1. ScCo2Zr (Fm-3m): r2SCAN volume per atom 16.0 Å³/atom
2. Hf2TiRu3Fe3Ge3 (Imm2): HSE06 calculated VBM–CBM gap 1.32 eV
3. Ta3W2V (P4/mmm): SevenNet-0 (machine-learned potential) (remark: without LO-TO splitting) highest Γ-point phonon frequency 192 cm⁻¹
4. Au2SiS3 (Cmc21): rVV10 E_f -0.37 eV/atom
5. Be3HgTe4 (P-43m), -3% biaxial strain in the (110) plane: GFN1-xTB (tight binding) volume per atom 22.9 Å³/atom
6. V2SSeTe2 (R3m): rVV10 density of states within about 0.2 eV of the Fermi energy 0.545 states/eV per atom, near-EF spin polarization -62.75 %, maximum atom-resolved spin moment 0.864 Bohr magnetons
7. Hf2SnSb3 (P-4m2), +0.75% isotropic strain within the (100) plane: r2SCAN wavenumber of the lowest-lying optical phonon at the Brillouin zone centre (negative if imaginary) 56.03 cm⁻¹
8. Al5PBi2Sb2 (R3m), +0.8% isotropic strain within the (0001) plane: SCAN (remark: doubtful: the gap is so narrow that the bands may be crossed or inverted) calculated minimum vertical band gap 0.071 eV